Calculated properties

Q: What does LC-ωPBE-D3(BJ)/SMD//B3LYP-D4 give for Si–Ge bond cleavage in Si(OH)2F-GeH3 (a cluster model of SiGe) by F⁻ in aqueous solution (microsolvated by 3 extra waters, 1 mol/L etchant, associative route) (remark: this method missed its lab check)?
A: The Gibbs energy of the reactant complex relative to the separated reactants (25 °C) is 15.8 kJ/mol, the Gibbs energy of the first transition state relative to the separated reactants (Si-F forms, 25 °C) is 32.7 kJ/mol, the Gibbs energy of the first intermediate relative to the separated reactants (adduct, 25 °C) is 12.2 kJ/mol, the Gibbs energy of the second transition state relative to the separated reactants (Si-Ge breaks, 25 °C) is 59.8 kJ/mol, the Gibbs energy of the second intermediate relative to the separated reactants (with the bond broken and a new group on the center, 25 °C) is 32.2 kJ/mol and the Gibbs energy of the third transition state relative to the separated reactants (H transfer, 25 °C) is 31.0 kJ/mol.

Task: estimate the hybrid DFT (HSE06) result for N on O's site in Si2N2O (Cmc21) (net spin 1 μB at charge 0 and 0 μB at charge -1).
Answer: transition level above valence band (0/-1) 2.10 eV and transition level below conduction band (0/-1) 4.50 eV

Q: What does LAK on r2SCAN geometries give for an O atom (bonded to 2 Ga and 1 Zn; 3.27 Å from the defect) at interstitial H (charge +1; as a hydroxyl; nearest metals In at 2.6 Å, Zn at 2.7 Å, In at 2.7 Å, Ga at 2.7 Å and In at 3.0 Å) in amorphous In-Ga-Zn-O (In:Ga:Zn = 2:1:2) (remark: such values missed their lab check; a learned potential made the glass)?
A: The quadrupole coupling C_Q of ¹⁷O is 5.12 MHz.

Q: What does HISS give for Ir replacing Si (IrSi) in zinc-blende SiC (spin-polarized, total moment 0 μB at charge state +1 and 1 μB at charge state 0) (remark: the carrier changes its orbital on the way; such barriers missed their lab check, and real ones can be far lower)?
A: The Marcus capture barrier (electron capture at charge +1) is 0.07 eV and the Marcus capture barrier (hole capture at charge 0) is 2.41 eV.

Task: estimate the DFT (r2SCAN) result for a Zn atom (bonded to 5 O; 2.45 Å from the defect) at interstitial H (charge +1; as a hydroxyl; nearest metals Zn at 2.5 Å, Zn at 2.6 Å, Zn at 2.6 Å, Zn at 2.7 Å and Zn at 2.9 Å) in amorphous In-Zn-O with In:Zn = 1:2 (remark: such values missed their lab check; a learned potential made the glass).
Answer: quadrupole coupling C_Q of ⁶⁷Zn -23.3 MHz and field-gradient asymmetry η 0.76

Task: estimate the r2SCAN+rVV10 result for Ru_6 cluster supported on a MoTe2 monolayer (lowest in energy among the heaped or upright isomers) (remark: its magnetic state differs between methods).
Answer: shortest Ru-Ru distance within the cluster 2.45 Å, shortest distance to a surface Te atom 2.50 Å, net Bader charge on the cluster -0.13 e, net Hirshfeld spin moment on the cluster 8.7 μB and adhesion energy against the free cluster frozen in this shape (positive if bound) 5.93 eV

Task: estimate the DFT-PBEsol result for the band of the bend of OH bonded to Al (mixed with the antisymmetric Al-O stretch of OH bonded to three Al; the lower in wavenumber of 2 such; one mode per cell) at the reacting site before the step O-H* + HfCl4 → O-HfCl3* + HCl on amorphous Al2O3 with a surface OH density of 7.2 nm⁻² (simulation cell of 1.1 nm²) (remark: not checked against measurements; one small patch, and a learned potential made the glass; other bonds also changed, which the equation doesn't show; less sure, as it couples to atoms that were held).
Answer: infrared intensity (per cell, field normal to the surface) 41 km/mol

Q: What does r2SCAN ΔSCF on r2SCAN+rVV10 geometries give for a surface N atom (bonded to Ga, and to C of the adsorbate; 1.9 Å above the adsorbate-free surface's top heavy atom) beside reacted W(CO)6 (split into C6O5W (on Ga and N) and O (on Ga)) on bare GaN(10-10) (coverage 1.01 per nm²) (remark: its lab check passed, but had no case like this; other products may be lower)?
A: The core-level N 1s binding energy (from the vacuum level of the adsorbate-free surface, calibrated to one measured line) is 403.16 eV, the core-level N 1s binding-energy shift (relative to the substrate's own line) is 1.37 eV, the initial-state part of the N 1s shift (relative to the substrate's own line) is 0.64 eV and the final-state (screening) part of the N 1s shift (relative to the substrate's own line) is 0.73 eV.

Q: What does RPBE give for a lone Fe ad-atom on Ru(10-10) (remark: the same calculation in r2SCAN+rVV10 missed its lab check on barriers; the slab's magnetism may be an artefact)?
A: The hopping diffusion barrier in the easiest direction is 0.259 eV and the hopping diffusion barrier in the second easiest direction is 0.948 eV.

Task: estimate the result of a mean-field microkinetic model on rev-vdW-DF2 (worse than guessing on published processes) for thermal ALD of ZrAl3 on Al-terminated D023-ZrAl3(110) from Zr(N(CH3)2)4, then Al(CH3)3, then H2 (doses: 10 Pa for 2 s then 100 Pa for 10 s then 100 Pa for 10 s, with 5 s purges) (remark: this model missed its lab check; growth from the precursor alone may be false; the model has no sink for the precursor's carbon, so any that stays limits growth; saturation is unsure, as dense layers rebuild the surface; unlimited, CVD-like growth from an endless supply of gas, with solid ZrC favoured; the amount may depend on the film's assumed reach; the precursor alone deposits more if its residues can form a compound).
Answer: net Al growth per cycle (400 °C) 73 atoms/nm² and net Zr growth per cycle (400 °C) 31 atoms/nm²

Task: estimate the RPBE//rev-vdW-DF2 result for CH3 adsorbate on delta-Ni2Si(100) indexed with b < a < c, Ni termination, precovered with CH2CHCH2 at 2.9 nm⁻² (A = 1.05 nm²) (remark: the same calculation in rev-vdW-DF2 missed its lab check on clean surfaces).
Answer: adsorption energy (negative if bound) -1.33 eV and change in adsorption energy from the clean surface (positive if weaker) 0.31 eV

Task: estimate the DD-PBE0 on HSE06 geometries result for Ge on C's site next to Mg on C's site in C (Fd-3m) (charge +1, spin 1/2, about Cs symmetry, nucleus: Mg with 9 C at 1.83 to 2.12 Å and 1 Ge at 2.25 Å, part of the defect, 1.86 Å from the atom with the most spin).
Answer: quadrupole coupling eQVzz/h of ²⁵Mg -11.8 MHz and net spin on the atom (in its Voronoi cell) 0.031 electrons

Task: estimate the rev-vdW-DF2//r2SCAN+rVV10 result for the etch step (*O)3SiF + HF(g) + NH3(g) → (*O)2SiF2 + *OH + NH3(g) (HF breaking the Si-O back bond, with NH3 as the proton's relay; once the site has reacted with 1 HF) on α-quartz SiO2(0001) (bare, siloxane-bridged surface, no silanols) (in-plane cell area of 1.44 nm²) (remark: not checked against measurements).
Answer: co-adsorption energy of both molecules before reaction (negative if bound) -0.98 eV, reaction energy (from the separated reactants to the separated products) -0.26 eV, reaction energy (from the separated reactants to the separated products, at the best site found) -0.34 eV, reaction energy (from the separated reactants to the adsorbed products, before desorption) -0.81 eV and desorption energy of the gaseous product 0.55 eV

Task: estimate the LAK on r2SCAN geometries result for an O atom (bonded to 2 In and 1 Ga at 1.89 to 2.14 Å) in amorphous In-Ga-Zn oxide (In:Ga:Zn = 4:1:1) (defect-free, quenched sample 5) (remark: such values missed their lab check; a learned potential made the glass).
Answer: quadrupole coupling C_Q of ¹⁷O 4.41 MHz

Q: What does hybrid DFT (HSE06) give for carbon at an interstitial site near the interface of nitrided SiO2 with the polar basal faces of 4H-SiC (5.6 Å into the amorphous SiO2 from interface 1, the Si face, (0001), of 4H-SiC against nitrided SiO2, bonded to 1 O + 1 Si at charge +2, bonded to 1 O + 2 Si at charge -1) (remark: one site in one model)?
A: The net spin moment (charge state 0) is 0.00 μB, the length of the C atom's shortest bond, to O (charge state 0) is 1.221 Å and the intrinsic atomic orbital (IAO) charge of the C atom (charge state 0) is -0.19 e.

Q: What does DD-r2SCAN give for Ca replacing Sn (CaSn) in cassiterite (SnO2) (spin-polarized, total moment 2 μB at charge state 0 and 1 μB at charge state -1) (remark: the carrier changes its orbital on the way; such barriers missed their lab check, and real ones can be far lower)?
A: The Marcus capture barrier (electron capture at charge 0) is 0.25 eV and the Marcus capture barrier (hole capture at charge -1) is 0.01 eV.

Task: estimate the harmonic transition-state theory on RPBE//rev-vdW-DF2 result for the reaction CHCHCC* → C2H2* + C2* on Al-terminated Ni2Al3(10-11).
Answer: log10 of the forward rate constant in s⁻¹ (200 °C) 0.1, log10 of the forward rate constant in s⁻¹ (300 °C) 2.5, log10 of the forward rate constant in s⁻¹ (400 °C) 4.1 and log10 of the backward rate constant in s⁻¹ (300 °C, per site at unit coverages) 5.6

Task: estimate the binary-encounter-Bethe (BEB) theory on G0W0 levels//ωB97X-D3(BJ) result for gaseous SrI (name: strontium monoiodide) (remark: not checked against measurements).
Answer: total electron-impact ionization cross section at 50 eV 12.0 Å², total electron-impact ionization cross section at 70 eV 11.0 Å², total electron-impact ionization cross section at 100 eV 9.54 Å², total electron-impact ionization cross section at 200 eV 6.46 Å², total electron-impact ionization cross section at 500 eV 3.37 Å² and total electron-impact ionization cross section at 1000 eV 1.95 Å²

Q: What does r2SCAN+rVV10//rev-vdW-DF2 give for the reaction Rh(acac)3(g) + 69/4 O2(g) → Rh(s) + 15 CO2(g) + 21/2 H2O(g) (acac: acetylacetonate) (remark: this method missed its lab check, putting depositions too far uphill)?
A: The electronic reaction energy is -69.47 eV, the reaction free energy with each gas at 1 bar (200 °C) is -73.91 eV, the reaction free energy with each gas at 1 bar (300 °C) is -74.88 eV and the reaction free energy with each gas at 1 bar (400 °C) is -75.84 eV.

Task: estimate the rev-vdW-DF2 result for SiH2I2 on NiSi(111) with mixed Ni/Si termination and an iPr-amd precoverage of 1.3 per nm² (1.54 nm² cell, iPr-amd: N,N'-diisopropylacetamidinate) (remark: an adsorbed state may be short-lived).
Answer: net Bader charge on the adsorbate -0.05 e, work function change on adsorption 0.37 eV and highest harmonic wavenumber of the adsorbate 2190 cm-1

Task: estimate the detailed balance with unit sticking on optB88-vdW//rev-vdW-DF2 result for H2* on Al/Cu-terminated η2-CuAl(001), Miller indices in the b < c < a setting (remark: the same calculation in rev-vdW-DF2 missed its lab check on binding energies).
Answer: log10 of the desorption rate constant in s⁻¹ (200 °C) 11.9, log10 of the desorption rate constant in s⁻¹ (300 °C) 11.9 and log10 of the desorption rate constant in s⁻¹ (400 °C) 11.8

Task: estimate the RPBE on r2SCAN geometries result for Nb-site Zr in amorphous NbN (site-averaged) (remark: not checked against measurements; a learned potential made the glass; sites were chosen for an easy hop of the host's atom).
Answer: binding energy to a neighbouring Nb vacancy (positive if they attract) 0.08 eV, barrier to hop into a neighbouring Nb vacancy 1.10 eV and activation energy of the vacancy hop relative to Nb's own (barrier difference less binding) -0.42 eV

Task: estimate the detailed balance with unit sticking on rev-vdW-DF2 result for CH2CO adsorbed on the Al/Ru termination of RuAl(110) (remark: this method missed its lab check on binding energies; some starts fell apart, so it may be short-lived).
Answer: log10 of the desorption rate constant in s⁻¹ (200 °C) -4.2, log10 of the desorption rate constant in s⁻¹ (300 °C) -0.4 and log10 of the desorption rate constant in s⁻¹ (400 °C) 2.3

Task: estimate the LAK ΔSCF on r2SCAN geometries result for an O atom (neighbours Zn at 1.91 Å (which has 3 O), Zn at 1.98 Å (4 O), Zn at 2.10 Å (4 O), In at 2.36 Å (5 O); 2.61 Å from the defect) at an O vacancy (charge 0; the missing O was bonded to 2 In and 2 Zn; nearest metals Zn at 1.8 Å, In at 2.2 Å, In at 2.2 Å, Zn at 2.4 Å and Zn at 3.1 Å) in amorphous In-Zn-O with In:Zn = 1:3 (remark: not checked against measurements; a learned potential made the glass; it may ionize in a larger cell).
Answer: core-level O 1s binding-energy shift (relative to its element's mean in the defect-free film) 0.36 eV